crystal	space group	case	functional	remark	result	experiment
rhombohedral AgCl (silver chloride)	R3m, No. 160	(11-20) surface plane, 8.4 Å film	hybrid DFT (HSE06)	-	theoretical band gap E_g 3.07 eV	bulk AgCl (Fm-3m): band gap 3.2 eV (298 K)
orthorhombic Au6CuAl2	Fmmm, No. 69	Pb atom occupying an Al lattice site (Pb_Al), 1 in 6	r2SCAN+SOC	-	N(E) within ~0.4 eV of E_F 0.293 states/eV per atom	-
YZnIn2	P4/mmm	neutral Zn-on-In antisite, 32-atom cell	hybrid DFT (HSE06)	-	N(E) within ~0.4 eV of E_F 0.323 states/eV per atom	-
trigonal TaMo2N3	P-31m, No. 162	neutral Mo vacancy defect (v_Mo) (site 1 of 3), 36-atom cell	TM	doubtful: the average over energy may be far from the value at the Fermi level itself, and can even change the other way	N(E) within ~0.4 eV of E_F 0.359 states/eV per atom	-
monoclinic VMo3Ge5Si3	Pm, No. 6	Al atom occupying a Ge lattice site (Al_Ge) (site 1 of 5), 1 in 10	MACE-MPA-0 (machine-learned potential)	-	substitutional energy -0.08 eV	-
trigonal HgZn3Se4(11-20) surface	P3m1, No. 156	10.1 Å film	hybrid DFT (HSE06)	-	theoretical smallest valence-to-conduction band gap at the same k-point 2.136 eV	-
tetragonal MgHg4Se5(100) surface	I-4m2, No. 119	8.7 Å film	DFT (r2SCAN)	-	surface energy γ 0.23 J m⁻²	-
hexagonal InGaSe2	P-6m2, No. 187	Br atom occupying a Se lattice site (Br_Se) (site 2 of 4), 1 in 24	r2SCAN+D3(BJ)	doubtful	c 32.89 angstrom	-
trigonal Hf3TiP4(11-20) surface	P3m1, No. 156	9.0 Å film	SevenNet-0 (machine-learned potential)	-	surface energy γ 1.48 J m⁻²	-
trigonal ZnO (zinc oxide)	P3m1, No. 156	Cu atom occupying a Zn lattice site (Cu_Zn), 1 in 18	DFT (r2SCAN)	-	net magnetic moment of the simulation cell (spin only) 0.999 μ_B; maximum spin magnetic moment on a single atom 0.617 μ_B	-
Ag2SnTe3	Cc	neutral Ag vacancy (site 1 of 2), 36-atom cell, from the pure elements	PET-OMAD-S (machine-learned potential)	-	defect formation enthalpy ΔH_f 0.37 eV	-
trigonal Sc3URe8	P3m1, No. 156	-	DFT (PBEsol)	-	magnetic moment per atom 0.09 μB/atom	-
ZrNiZn3	P21/m	-	DFT (r2SCAN)	-	N(E) within ~0.2 eV of E_F 0.534 states/eV per atom	-
tetragonal Cs2TlCl5	I4mm, No. 107	neutral Cl vacancy defect (v_Cl) (1-fold site), 32-atom cell	DSH	doubtful	theoretical width of the largest electronic gap close to E_F 2.939 eV	-
HgZn2SSe2	Cm	(010) surface, 8.0 Å film	SCAN+rVV10	-	valence band maximum below the vacuum level 5.93 eV	-
K2CuCoH6	-	(11-20)-oriented film, about 11 Å thick (on the ordered crystal's own axes)	hybrid DFT (HSE06)	-	EA 1.51 eV	-